DFT results

Compound	Space group	Case	Method	Remark	Result
Gd3H2C3O11	P3	-	HSE	-	calculated band gap 5.96 eV
tetragonal Ru2SmSi2(112)	P4/nmm	-	r²SCAN	-	surface formation energy 1.66 J/m2
tetragonal Sn3NiSb4	I-42m	-	HSE06+D3	-	magnetic moment per atom 0.00 μB/atom
rhombohedral TlInB2O6	R-3	-	DD-r²SCANH with spin-orbit coupling	-	DD-r²SCANH direct–fundamental gap difference Eg,dir − Eg 0.57 eV
Tl3VO4	Imm2	-	r²SCAN	-	density 7.68 g/cm3; energy above the convex hull of competing phases 7 meV per atom; cohesive energy per atom 4.46 eV per atom
monoclinic Ga2Ag2SeS3	C2	-	r²SCAN	-	density 4.94 g/cm3; energy above the convex hull of competing phases 3 meV per atom; cohesive energy per atom 3.45 eV per atom
tetragonal GaCoMg	P4/nmm	-	r²SCAN	-	K0 76 GPa
monoclinic HfScGe4	C2/m	-	r²SCAN	-	density 7.90 g/cm3; energy above the convex hull of competing phases -8 meV per atom; cohesive energy per atom 4.87 eV per atom; N(EF) 0.26 per eV per atom
hexagonal nickel monophosphide(10-11)	P63/mmc	non-spin-polarized	r²SCAN	perhaps lowered by a distortion	surface formation energy 1.05 J/m2
rhombohedral WIn6O12(3-1-21)	R-3	-	r²SCAN	perhaps lowered by a distortion	surface formation energy 1.01 J/m2
trigonal Sn2Ga23As11P12(01-13)	P3m1	-	r²SCAN	-	surface formation energy 0.85 J/m2
LaAsN2	P21/c	-	r²SCAN	-	K0 97 GPa
CuTcO4	P-3	-	r²SCAN+U+rVV10	-	formation enthalpy -1.26 eV per atom
rhombohedral Hf4Sc8Cs3O8N8	R-3m	-	r²SCAN+rVV10	-	mean atomic volume 13.9 Å3/atom
orthorhombic InMg4AsTe4	Cmc21	-	HSE	-	calculated band gap 2.56 eV
Na2SiB3	R-3m	-	r²SCAN	-	magnetic moment per atom 0.00 μB/atom
hexagonal InNiLa3S7(20-21)	P63	-	r²SCAN	may be polar	surface formation energy 0.66 J/m2
trigonal Bi6EuGe5Te15	P31m	-	r²SCAN+rVV10	-	calculated band gap 0.32 eV
monoclinic W2Zr7Sc3N12	C2/m	-	r²SCAN	-	density 7.88 g/cm3; N(EF) 0.27 per eV per atom
monoclinic Cd2SbBr2	P21/c	-	r²SCAN+D4	-	mean atomic volume 31.8 Å3/atom
triclinic SnSb32O47	P1	-	r²SCANh	-	calculated band gap 1.51 eV
triclinic TiFe2BiLa2Ca2KO12	P-1	-	r²SCAN	the magnetic order is undecided	ferromagnetic stabilization energy relative to the lowest competing magnetic order -163 meV per magnetic atom
monoclinic AlMg15Te8Se8	Cm	-	HSEsol	-	calculated band gap 2.21 eV
rhombohedral magnesium zirconate	R3c	-	r²SCAN	-	mean atomic volume 11.5 Å3/atom
tetragonal VNb4S4	I4/m	-	r²SCAN	-	formation enthalpy -1.04 eV per atom
orthorhombic Mo3NaKO10	Pnma	-	r²SCAN+U	-	density 3.95 g/cm3; energy above the convex hull of competing phases 27 meV per atom
orthorhombic Hg3Ra5Sb	Cmcm	-	r²SCAN+D4	-	rigidity modulus 11 GPa; elastic modulus (E) 28 GPa
KW4N5	P4/mmm	-	r²SCAN+rVV10	-	rigidity modulus 121 GPa; elastic modulus (E) 284 GPa
cubic Zn3Zr2Li	P4332	-	r²SCAN	-	mean atomic volume 16.8 Å3/atom
rhombohedral Pd5Cs9C5	R-3	-	r²SCAN	the magnetic order is undecided	largest local moment 0.02 μB; μ_0M_s 0.02 T; Fermi-level spin polarization magnitude 100 %
rhombohedral Zr8NiAs4Te8	R-3m	compare: mixture	RPBE against the same mixture relaxed again	-	E_RPBE(compound) − E_RPBE(competing-phase mixture) 60 meV per atom
monoclinic TaSr2Na3O6	C2/m	-	r²SCAN	-	calculated band gap 4.36 eV